Computed values

Crystal & Space group & System & Theory & Remark & Result \\
\hline
Ag2NiAu & P4/mmm & at 3 GPa & DFT (PBEsol) & doubtful: the average over energy may be far from the value at the Fermi level itself, and can even change the other way & DOS near E_F (about ±0.2 eV) 0.612 states/eV per atom \\
rock salt InAs & Fm-3m & pressure: 2 GPa & DFT (PBEsol) & - & DOS near E_F (about ±0.2 eV) 0.548 states/eV per atom; Fermi-surface average of v_F 8.619 10⁵ m/s \\